We ran r2SCAN on LaBiIn2O6 (Pmn21) (-0.5% biaxial strain in the (010) plane) and found that its strong-absorption edge at α = 10 × 10⁴ cm⁻¹ is 3.862 eV, its reflectance R at λ = 589 nm is 16.23 %, its RI at 589 nm is 2.349, its imaginary part of the refractive index at 589 nm is 0.000, its RI at 193 nm is 2.286 and its imaginary part of the refractive index at 193 nm is 1.399.